[rev-vdW-DF2] Hf(NH)Cl* → HfCl* + NH* on Hf/N-terminated HfN(100): hafnium-nitrogen distance in the activated complex (bond being broken) = 3.20 Å, transition-state imaginary-mode wavenumber with immobile slab atoms, sign dropped = 44 cm-1, q_Bader(ads) at the TS = -1.05 e, zero-point energy correction to the forward activation energy = -0.02 eV